DFT results

amorphous InGaZnO4, O atom (bonded to 1 In, 1 Ga and 1 Zn; 2.97 Å from the defect) at interstitial H (charge -1; as a hydroxyl; nearest metals Zn at 2.5 Å, Zn at 2.5 Å, Ga at 2.7 Å, In at 2.9 Å and Ga at 3.0 Å) by r2SCAN (remark: such values missed their lab check; a learned potential made the glass; it may ionize in a larger cell; metals trap two of the electrons, and in HSE06 such forms are almost never as stable as charge +1) → quadrupole coupling C_Q of ¹⁷O 5.03 MHz, field-gradient asymmetry η 0.14
bare Mo(110), surface Mo atom (bonded to 10 Mo, and to 2 Cl of the adsorbate; 0.1 Å above the adsorbate-free surface's top heavy atom) beside reacted InCl3 (split into In (on Mo) and 3 × Cl (on Mo)), coverage 0.89 per nm² by PBEsol ΔSCF on r2SCAN+rVV10 geometries (remark: its lab check passed, but had no case like this; other products may be lower) → core-level Mo 3d5/2 binding energy (from the Fermi level, calibrated to one measured line) 227.83 eV, core-level Mo 3d5/2 binding-energy shift (relative to the substrate's own line) -0.07 eV
HF-mediated Si–N bond scission in the SiCN model cluster Si(OH)₃-N(CH₃)₂ in water, extra explicit waters: 3, etchant: 1 M, mechanism: associative by PBE0-D3(BJ)/SMD//B3LYP-D4 (remark: this method missed its lab check; the change with temperature is unreliable; ωB97M-V's Si-N barriers are far below those from measured etch rates) → log10 of the Eyring rate per bond in s⁻¹ (80 °C, 1 mol/L of etchant) 9.9
TiN(111) with θ(O) = 1 at the next N sites and θ(H) = 1/3 on top of the O, 3-hexyne adsorbed, cell footprint 0.93 nm², gas pressure set to 10 Pa by transition-state theory on r2SCAN+rVV10 (remark: not checked against measurements) → log10 of the equilibrium fractional coverage by the intact molecule, ignoring reactions (250 °C) -5.5
gas-phase reaction CoCp(CO)(CNMe) → CoCp(CNMe) + CO, CNMe: methyl isocyanide by a collision-limit estimate on ωB97M-V//PBE0-D3(BJ) (remark: not checked against measurements; unsure, as CCSD(T) disagrees) → log10 of an upper bound on the high-pressure rate constant in s⁻¹ (200 °C) 6.6, log10 of an upper bound on the high-pressure rate constant in s⁻¹ (300 °C) 8.7, log10 of an upper bound on the high-pressure rate constant in s⁻¹ (400 °C) 10.1
Br atom loss from gaseous SnCl₃Br to form SnCl₃ by B2GP-PLYP-D3(BJ)//ωB97X-D3(BJ) (remark: not checked against measurements) → bond dissociation energy at 0 K 3.00 eV
amorphous SiO2 with 4.1 F per nm², etch step (*O)2SiF2 + H2O(g) → (*O)SiF2(OH) + *OH (H2O breaking the Si-O back bond), at the Si that starts bonded to F at 1.56, F at 1.58, O at 1.60 and O at 1.61 Å, whose 1.61 Å bond breaks, 1.45 nm² cell by transition-state theory on r2SCAN+rVV10 (remark: this method missed its lab check on barriers; one patch of a glass that a learned potential made; one site of one small amorphous model; the surface is metastable, as it has a lower form) → log10 of the rate of crossing the barrier in s⁻¹ (from the gas at 1 Torr, per free site, 25 °C) -10.9, log10 of the rate of crossing the barrier in s⁻¹ (from the gas at 1 Torr, per free site, 250 °C) -5.3, log10 of the rate of crossing the barrier in s⁻¹ (from the gas at 1 Torr, per free site, 600 °C) -2.1, log10 of the rate constant of crossing the barrier in s⁻¹ (from the adsorbed state, 25 °C) -6.7, log10 of the rate constant of crossing the barrier in s⁻¹ (from the adsorbed state, 250 °C) 1.1, log10 of the rate constant of crossing the barrier in s⁻¹ (from the adsorbed state, 600 °C) 5.2
the gas-phase dissociative ionization e⁻ + AsH2(OtBu) → AsH(OtBu)⁺ + H + 2 e⁻ by CCSD(T)//ωB97X-D3(BJ) (remark: not checked against measurements) → thermochemical threshold energy at 0 K 10.41 eV